{"compound": "NbO8TiW2", "space_group": "P2/m", "method": "GGA-PBE", "remark": "doubtful: it includes the strain energy of another functional's geometry", "formation enthalpy [eV atom⁻¹]": -2.30}
{"compound": "Ga7NSb6", "space_group": "R3m", "method": "PET-OMat-S (machine-learned potential)", "formation enthalpy [eV atom⁻¹]": 0.02}
{"compound": "Mn2Fe3Pt3", "space_group": "Pmm2", "method": "r²SCAN", "remark": "doubtful: it includes the strain energy of another functional's geometry", "formation enthalpy [eV atom⁻¹]": -0.08}
{"compound": "Mn3Ni3Sn2", "space_group": "Amm2", "method": "vdW-DF-C09", "remark": "doubtful: it includes the strain energy of another functional's geometry", "formation enthalpy [eV atom⁻¹]": 0.05}
{"compound": "C2SiZr", "space_group": "P3m1", "method": "GGA-PBE", "formation enthalpy [eV atom⁻¹]": -0.09}
{"compound": "Ge2HfSnO6", "space_group": "P4/mmm", "method": "r2SCAN+rVV10", "formation enthalpy [eV atom⁻¹]": -1.71}
{"compound": "ReSe4Sn", "space_group": "P-3m1", "method": "RPBE", "remark": "doubtful: it includes the strain energy of another functional's geometry", "formation enthalpy [eV atom⁻¹]": 0.08}
{"compound": "HfV2W3", "space_group": "Cmmm", "method": "DFT-LDA", "formation enthalpy [eV atom⁻¹]": 0.02}